Calculated properties

Formula & Space group & Case & Method & Calculated band gap [eV] \\
\hline
BInP$_{2}$(11$\bar{2}$0) & P3m1, #156 & t$_{film}$ = 7.2 Å & HSE06 & 1.54 \\